Calculated properties

| compound | case | functional | remark | ¹⁷O NMR quadrupolar coupling parameter C_Q [MHz] | asymmetry parameter of the nuclear quadrupole interaction |
|---|---|---|---|---|---|
| amorphous InGaZnO4 with a low mass density of 5.53 g cm⁻³ | O atom (of a hydroxyl; neighbours Ga at 1.94 Å (which has 4 O), Zn at 2.08 Å (4 O), Zn at 2.11 Å (4 O); H at 0.986 Å; 0.99 Å from the defect) at interstitial H (charge +1; as a hydroxyl; nearest metals Zn at 2.5 Å, Ga at 2.5 Å, Zn at 2.5 Å, Ga at 2.7 Å and Zn at 3.0 Å) | LAK on r²SCAN geometries | such values missed their lab check; a learned potential made the glass | -5.58 | 0.55 |